r2SCAN meta-GGA run on YScFe4 (space group F-43m) finished: shear elastic modulus = 27 GPa, Young's modulus E = 74 GPa
r²SCAN+D4 run on GaAlSi2Se2 (space group P-3m1) finished: shear elastic modulus = 23 GPa, Young's modulus E = 58 GPa
r2SCAN meta-GGA run on Li2GeV2O8 (space group P-4) finished: shear elastic modulus = 16 GPa, Young's modulus E = 41 GPa
r2SCAN meta-GGA run on Ba4AlNbO8 (space group Cmmm) finished: shear elastic modulus = 53 GPa, Young's modulus E = 137 GPa
GGA-PBEsol run on TaNb2N4 (space group I4/mmm) finished: shear elastic modulus = 188 GPa, Young's modulus E = 468 GPa
r2SCAN meta-GGA run on wurtzite GeSi (space group P63mc) finished: shear elastic modulus = 64 GPa, Young's modulus E = 152 GPa
r²SCAN+rVV10 run on Sc4SbTe3 (space group Pm-3m) finished: shear elastic modulus = 38 GPa, Young's modulus E = 96 GPa
r²SCAN+rVV10 run on Na2BeSe2 (space group Ibam) finished: shear elastic modulus = 19 GPa, Young's modulus E = 48 GPa